gas-phase dissociative ionization e⁻ + TiF4(SMe2) → TiF3(SMe2)⁺ + F + 2 e⁻ / PBE0-D3(BJ)//ωB97X-D3(BJ) (remark: not checked against measurements) / thermochemical reaction threshold ΔE(0 K): 12.21 eV